- IrPdZnSn (I-4m2, No. 119), (100) slab, 10.3-Å-thick slab: GGA-PBEsol work function Φ 4.6 eV
- HfNb11 (Cmmm, No. 65), (010) slab, 20.9-Å-thick slab: GGA-PBEsol work function Φ 4.6 eV
- Ag2In (Pnma, No. 62), (100) slab, 11.9-Å-thick slab: GGA-PBEsol work function Φ 4.4 eV
- Cu2GeSTe2 (Imm2, No. 44), (100) slab, 6.2-Å-thick slab: r²SCAN work function Φ 4.9 eV
- Se, (001) film, about 11 Å thick, with Te for the outermost Se: DFT-LDA (remark: doubtful: the cells may differ in a second way, such as a distortion that only some of them made, so their differences needn't come from the stated change) work function Φ 5.3 eV
- Co3Pt2Al (P4/mmm), (101) surface, 10.4 Å film: rev-vdW-DF2 work function Φ 5.0 eV
- TaAuAl (P4/nmm, No. 129), (100) slab, 8.5-Å-thick slab: GGA-PBEsol work function Φ 4.2 eV
- Ba7Sr4Ca (P-3m1), (10-10) surface, 11.7 Å film: BEEF-vdW work function Φ 2.6 eV